Calculated properties

ZrTa2Fe3 (P4/mmm), +2.4% biaxial strain in the (001) plane, other dimensions held; PBEsol; DOS within ~0.2 eV of EF: 0.781 states/eV per atom; spin polarization near the Fermi level: 60.50 %; maximum site-projected spin moment: 0.969 μ_B; magnetocrystalline anisotropy energy (positive for an easy axis): 0.013 meV per atom; MAE per unit volume (positive for easy-axis anisotropy): 0.142 MJ/m³; orbital moment of the most magnetic element: 0.029 μ_B
VTa2TiS8 (P2/m, #10); rVV10; volume per atom: 19.5 Å3/atom
Sc2Y5LaO12 (P1, #1), at 3 GPa; r2SCAN; volume per atom: 14.2 Å3/atom
Zn4MgS4Se (Imm2, #44); AM05; directionally averaged hole effective mass (harmonic mean): 0.463 m_e
Ni2Rh7 (P-31m, #162); r²SCAN+rVV10; E_f: 0.05 eV/atom
TaP (I41md), +1.5% biaxial strain in the (100) plane; LDA; strain energy: 6.950 meV per atom; mean biaxial stress (tension positive): 4.966 GPa
CaSrCsO6Cl (R3, #146); r2SCAN; E_f: -1.21 eV/atom
PbCaSrBaSe4 (P1, #1); HSE06; volume per atom: 30.8 Å3/atom